Computed values

Crystal, System, Method, Remark, Result
180° (100) wall between ferroelectric domains of Pca21 orthorhombic Hf0.5Zr0.5O2, "with the tetragonal pattern kept and the polar layers shifted by half a cell, cations ordered in planes that alternate along c, at -3% biaxial strain across the polar axis", HSE06 on r²SCAN+rVV10 geometries, not checked against measurements, "domain-wall energy 492.3 mJ/m²; barrier for rigid one-step wall motion, O staying in its cation tetrahedron 3.6 mJ/m²"
180° (100) wall between ferroelectric domains of Pca21 orthorhombic HfO2, "tetragonal motif preserved, 0.5 u.c. polar-layer shift, strains εaa = 0% and εbb = -1.5% transverse to the polarization", DFT (r2SCAN), not checked against measurements, "domain-wall energy 458.2 mJ/m²; barrier for rigid one-step wall motion, O staying in its cation tetrahedron 4.6 mJ/m²; polarization change across the domain wall, O staying in its cation tetrahedron 109.1 μC/cm2"
180° (010) wall between ferroelectric domains of Pca21 orthorhombic ZrO2, "with the tetragonal pattern reversed and the polar layers in register, which is locally Pbca, strained across the polar axis by 0% along a and +3% along b", DFT (r2SCAN), not checked against measurements, "domain-wall energy 17.9 mJ/m²; barrier per unit wall area for the whole wall to advance one step, oxygen through the cation plane 222.6 mJ/m²; change in polarization across the wall, with oxygen crossing the cation plane 139.3 μC/cm2"
(10-10) 180° domain wall in wurtzite GaN, "IDB* zigzag inversion domain boundary, -3% biaxial strain perpendicular to the c axis", DFT-PBEsol, not checked against measurements, domain-wall energy 377.2 mJ/m²; domain-wall migration barrier per unit area 693.6 mJ/m²; polarization change across the domain wall 293.4 μC/cm2